Computed values

Q: What does MACE-MPA-0 (machine-learned potential) give for SnHfSi2O8 (Cm)?
A: The V/N is 10 Å3/atom.